Calculated properties

* hydroxylated α-cristobalite SiO$_2$(101) (4.9 OH/nm², single silanols), etch step (*O)3Si(SH) + H2O(g) → (*O)3Si(OH) + H2S(g) (H2O replacing SH), 1.63 nm² supercell: r2SCAN+rVV10 (remark: not checked against measurements) pre-reaction adsorption energy (negative = favorable) -0.75 eV, reaction energy from separated reactants to separated products -0.52 eV, adsorbed product complex energy with respect to the isolated reactants -0.88 eV, desorption energy E$_{des}$ of the volatile product 0.36 eV